GLLB-SC run on 2H delafossite CuInO₂ finished: calculated energy band gap = 1.6 eV
PBEsol run on HfCoNiSi₂ [C2, no. 5] (remark: doubtful: it includes the strain energy of another functional's geometry) finished: formation energy from the elements = -0.8 eV/atom
PBEsol run on ScGaSi₂O₇ [C2, no. 5] finished: crystal density = 3.923 g/cm³, average nearest-neighbour interatomic distance = 1.706 angstrom, a-axis lattice constant = 6.331 angstrom, lattice constant b = 8.307 angstrom, c = 4.654 angstrom, lattice angle β of the conventional cell = 102.0 °
AM05 run on Ti4Co7Ge6 [Im-3m] (remark: doubtful: it includes the strain energy of another functional's geometry) finished: formation energy from the elements = -0.6 eV/atom
PBE run on VReS₄, atomically thin sheet, +4.5% uniaxial strain along a shortest lattice vector, other dimensions held finished: electron affinity = 4.9 eV
PET-OMat-S (machine-learned potential) run on Ru₂Cu₅Al₅ [R3, no. 146], -1% biaxial strain in the (0001) plane finished: E_strain = 2.029 meV atom⁻¹, average in-plane stress (σxx + σyy)/2 (tensile > 0) = -2.506 GPa
PBEsol+U run on K2NiF4-type Eu₂TiO₄ finished: largest local magnetic moment (spin contribution) = 6.771 μB
MACE-MPA-0 (machine-learned potential) run on Pd₂Ni₂GeSi₃ [Pm, no. 6], -1.5% uniaxial strain along [001] finished: V/N = 14 Å3/atom
PET-OMAD-S (machine-learned potential) run on B3NP2 [Imm2], +3% biaxial strain in the (100) plane finished: E_strain = 27.54 meV atom⁻¹, average in-plane stress (σxx + σyy)/2 (tensile > 0) = 14.79 GPa
HSE06 run on Hf₂ZrTiO₈ [I-4, no. 82], +1.2% biaxial strain in the (100) plane finished: calculated energy band gap = 5.1 eV
rev-vdW-DF2 run on GeBiSbS4 [R3m] finished: a-axis lattice constant = 3.912 angstrom, c = 37.72 angstrom, crystal density = 5.297 g/cm³, average nearest-neighbour interatomic distance = 2.693 angstrom, minimum first-shell coordination distance d_min of Bi = 2.752 angstrom, longest Bi bond length in the first coordination shell = 2.926 angstrom
PBEsol run on HfTi₂O₆ [C2, no. 5] finished: formation energy from the elements = -3.1 eV/atom